With rev-vdW-DF2, we obtain for Ta(NH)I2 adsorbed on N-terminated ε-TaN(10-11) a shortest bond from adsorbate Ta to surface N of 2.11 Å, a shortest bond from adsorbate Ta to surface Ta of 2.76 Å, a shortest bond from adsorbate I to surface Ta of 2.91 Å, a shortest bond from adsorbate N to surface Ta of 2.16 Å, a longest Ta-I bond length within the adsorbate of 2.79 Å and a Ta-N bond length within the adsorbate of 2.02 Å.